{"compound": "Nb₆C₂ON₃", "space_group": "No. 8", "system": "-1.2% biaxial strain in the (001) plane", "method": "MS-PBEl", "DOS within ~0.4 eV of EF [states/eV per atom]": 0.149}
{"compound": "BaSi2", "space_group": "P63/mmc", "method": "r²SCAN-L", "DOS within ~0.4 eV of EF [states/eV per atom]": 0.278}
{"compound": "Ti₂ZrTa₃N₆", "space_group": "No. 123", "method": "r2SCAN meta-GGA", "DOS within ~0.4 eV of EF [states/eV per atom]": 0.421}
{"compound": "ZrAsSe", "space_group": "C2/m", "method": "OFR2", "DOS within ~0.4 eV of EF [states/eV per atom]": 0.206}